First-principles data

According to r²SCAN, Ge substituting for Rh at the Σ3 (111)[1-10] symmetric tilt grain boundary in CsCl-type RhAl (substituting on the most open Rh site, one solute atom per 0.61 nm²) (remark: not checked against measurements) has a segregation energy from a substitutional site in bulk RhAl (negative if bound) of -0.95 eV.